First-principles data

Compound, Symmetry, System, Theory, Remark, Isotropic ¹⁷⁷Hf hyperfine coupling a [MHz], Axial ¹⁷⁷Hf hyperfine coupling b (A∥ = a + 2b) [MHz]
monoclinic hafnium oxide, P21/c, "silicon-vacancy pair (Si_Hf–V_Hf), charge -3, spin 1/2, about C1 symmetry, nucleus: Hf with 7 O at 2.04 to 2.24 Å, 2.21 Å from the atom with the most spin", DD-PBE0 on HSE06 geometries, the isotropic part lacks core polarization, -17.7, -0.64